First-principles data

ordered GaSe0.5S0.5 in P-6m2 by r2SCAN+rVV10 => computed band gap 1.64 eV
KNaCrF5 in Cmcm by PBE+U => largest spin moment on one atom 2.890 μB
GaAlO3 in Cm, (100) biaxial strain, ε = +2% by GGA-PBEsol => longest distance from Ga to its first shell of neighbours 2.078 Å, strain normal to the (100) plane -2.327 %
beta-tungsten diphosphide, -1.2% uniaxial deformation along [100] by DFT-LDA => longest distance from W to its first shell of neighbours 2.466 Å, mean transverse strain 0.288 %
W3MoO12 in Pmm2, -2.4% uniaxial strain along [010] by GGA-PBEsol => computed smallest direct gap 0.155 eV
La2FeAlO6 in P4/mmm, pressure: 5 GPa by GGA-PBE => density of states within about 0.2 eV of the Fermi level 0.264 states/eV per atom, spin polarisation near the Fermi level -57.07 %
ordered Ta0.5Nb0.5P in P-6 by PET-OMat-S (machine-learned potential) => shear modulus (Hill average) 27.33 GPa, Young's modulus (Hill average) 77.01 GPa, elastic constant C11 162.5 GPa, elastic constant C12 146.8 GPa, elastic constant C13 110.8 GPa, elastic constant C33 203.8 GPa
C36 NbCo2 by DFT-LDA => density of states within about 0.4 eV of the Fermi level 1.511 states/eV per atom
CoPt3SiGe3 in Pm by MACE-MPA-0 (machine-learned potential) => shear modulus (Hill average) 58.08 GPa, Young's modulus (Hill average) 155.4 GPa
Ba2BiTaO6 in P4/mmm, pressure: 6 GPa by DFT-LDA => density of states within about 0.2 eV of the Fermi level 0.092 states/eV per atom
Li2MnCr3O8 in P63mc, on the lattice of Li2MnV3O8 by GGA-PBEsol => density of states within about 0.4 eV of the Fermi level 0.367 states/eV per atom, spin polarisation near the Fermi level 98.71 %, largest spin moment on one atom 3.371 μB
Na2Zn3GeAs4 in C222 by GGA-PBE (remark: doubtful) => density of states within about 0.2 eV of the Fermi level 0.138 states/eV per atom
InAl2Sb3 in I-4m2 by DFT-LDA => volume 30.3 Å³ per atom
Ba2ZrRuO6 in P4/mmm by MACE-MPA-0 (machine-learned potential) (remark: without LO-TO splitting) => highest zone-center phonon 657 cm⁻¹
rock salt titanium carbide, pressure: 4 GPa by MS2 => computed band gap 0.00 eV
YCuCoP2 in I-4m2 by DFT-LDA => volume 13.6 Å³ per atom